| crystal | space group | system | functional | remark | principal ³⁹K hyperfine value (smallest in size) [MHz] | principal ³⁹K hyperfine value (middle in size) [MHz] | principal ³⁹K hyperfine value (largest in size) [MHz] |
|---|---|---|---|---|---|---|---|
| quartz (silica) | P3$_2$21 | complex of a boron dopant on a silicon site and potassium in an interstitial position (B$_\text{Si}$–K$_\text{i}$), charge +1, spin 1/2, about C1 symmetry, nucleus: K with 7 O at 2.44 to 2.93 Å, part of the defect, 2.44 Å from the atom with the most spin | HSE06 | the isotropic part lacks core polarization | -1.40 | -1.61 | -1.78 |
| β-gallium oxide | - | potassium dopant on a gallium site (K$_\text{Ga}$), charge -1, spin 1/2, on the Ga site with 6 O at a mean 2.00 Å, about C1 symmetry, nucleus: K with 7 O at 2.29 to 2.99 Å, part of the defect, 2.35 Å from the atom with the most spin | HSE06 | this charge is never the stable one; the isotropic part lacks core polarization | 4.10 | 4.13 | 18.7 |